* CrFePd14 [P4/mmm]: r2SCAN Vzz at the Cr nucleus 1.28 ×10²¹ V/m², asymmetry parameter η of the Cr EFG tensor 0.00, size of the Cr NMR quadrupolar coupling CQ 4.65 MHz, frequency of the uppermost Cr NQR line 2.33 MHz, Vzz at the Fe nucleus -1.57 ×10²¹ V/m², asymmetry parameter η of the Fe EFG tensor 0.00
* KAgO [I4/mmm, tetragonal]: r2SCAN Vzz at the K nucleus -2.82 ×10²¹ V/m², asymmetry parameter η of the K EFG tensor 0.89, size of the K NMR quadrupolar coupling CQ 4.11 MHz, frequency of the uppermost K NQR line 2.31 MHz, Vzz at the Ag nucleus -22.3 ×10²¹ V/m², asymmetry parameter η of the Ag EFG tensor 0.14
* La5Ge2P2 [Cmce]: r2SCAN+rVV10 Vzz at the Ge nucleus 10.3 ×10²¹ V/m², asymmetry parameter η of the Ge EFG tensor 0.20, size of the Ge NMR quadrupolar coupling CQ 48.9 MHz, frequency of the uppermost Ge NQR line 8.13 MHz, Vzz at the P nucleus -1.74 ×10²¹ V/m², asymmetry parameter η of the P EFG tensor 0.72
* C12H12IN3O [P-1]: r2SCAN+rVV10 Vzz at the O nucleus -15.6 ×10²¹ V/m², asymmetry parameter η of the O EFG tensor 0.04, size of the O NMR quadrupolar coupling CQ 9.68 MHz, frequency of the uppermost O NQR line 2.90 MHz, Vzz at the I nucleus 116 ×10²¹ V/m², asymmetry parameter η of the I EFG tensor 0.00
* BaMg6Au3 [P2_1/m, monoclinic]: r2SCAN Vzz at the Ba nucleus -6.95 ×10²¹ V/m², asymmetry parameter η of the Ba EFG tensor 0.23, size of the Ba NMR quadrupolar coupling CQ 39.6 MHz, frequency of the uppermost Ba NQR line 20.0 MHz
* CsYP2Se7 [C2, monoclinic]: r2SCAN+rVV10 Vzz at the P nucleus 2.63 ×10²¹ V/m², asymmetry parameter η of the P EFG tensor 0.10
* CuPtSe3 [C2/m, monoclinic]: r2SCAN Vzz at the Cu nucleus 1.95 ×10²¹ V/m², asymmetry parameter η of the Cu EFG tensor 0.56, size of the Cu NMR quadrupolar coupling CQ 10.4 MHz, frequency of the uppermost Cu NQR line 5.44 MHz
* Rb3AgS2 [R-3c]: r2SCAN+rVV10 Vzz at the S nucleus 7.37 ×10²¹ V/m², asymmetry parameter η of the S EFG tensor 0.00, size of the S NMR quadrupolar coupling CQ 12.4 MHz, frequency of the uppermost S NQR line 6.18 MHz
* Fr2CrF5 [P4/mmm]: r2SCAN+U Vzz at the Fr nucleus 21.6 ×10²¹ V/m², asymmetry parameter η of the Fr EFG tensor 0.91, Vzz at the Cr nucleus 7.14 ×10²¹ V/m², asymmetry parameter η of the Cr EFG tensor 0.00, size of the Cr NMR quadrupolar coupling CQ 25.9 MHz, frequency of the uppermost Cr NQR line 13.0 MHz
* Sc2FeGeSi [C2/m, monoclinic]: r2SCAN Vzz at the Si nucleus 2.47 ×10²¹ V/m², asymmetry parameter η of the Si EFG tensor 0.21
* MgFeRhO4 [P4_122, tetragonal]: r2SCAN+U Vzz at the Rh nucleus 1.22 ×10²¹ V/m², asymmetry parameter η of the Rh EFG tensor 0.86
* Ti3Nb3Si2 [R32]: r2SCAN Vzz at the Ti nucleus 1.40 ×10²¹ V/m², asymmetry parameter η of the Ti EFG tensor 0.56, size of the Ti NMR quadrupolar coupling CQ 8.39 MHz, frequency of the uppermost Ti NQR line 1.74 MHz, Vzz at the Nb nucleus 14.9 ×10²¹ V/m², asymmetry parameter η of the Nb EFG tensor 0.08